Calculated properties

Slack's formula on r²SCAN+U's elastic constants gives RaBaNi2O6 (space group P-6m2) a lattice thermal conductivity at 300 K from the Slack model of 1.3 W m-1 K-1.
Slack's formula on r²SCAN's elastic constants gives MgSc₂S₄ (space group P3̄m1) a lattice thermal conductivity at 300 K from the Slack model of 1.8 W m-1 K-1.
Slack's formula on r²SCAN's elastic constants predicts that BePdS₂ (space group P4₂/mmc) has a lattice thermal conductivity at 300 K from the Slack model of 3.0 W m-1 K-1.
Slack's formula on r²SCAN+rVV10's elastic constants predicts that V₂O₅ (space group C2/m) has a lattice thermal conductivity at 300 K from the Slack model of 2.0 W m-1 K-1. In experiments on V2O5 (Pmmn), the thermal conductivity is 4.4 W/(m K) (298 K).